HSE06 ΔSCF on r2SCAN+rVV10 geometries gives a surface Zr atom (bonded to 6 O, and to P of the adsorbate; 1.6 Å below the adsorbate-free surface's top heavy atom) beside intact adsorbed PH3 on (-111)-oriented monoclinic ZrO2 after surface hydroxylation (4.5 × 10¹⁴ OH/cm² in bridging sites) (surface concentration Γ = 0.75 nm⁻²) (remark: its lab check passed, but had no case like this; its calibration, in a metal, may not carry over; less sure for a transition metal in a compound) a Zr 3d5/2 core-level binding energy (CLBE, from the surface's pre-adsorption vacuum level, aligned to one measured peak) of 185.83 eV.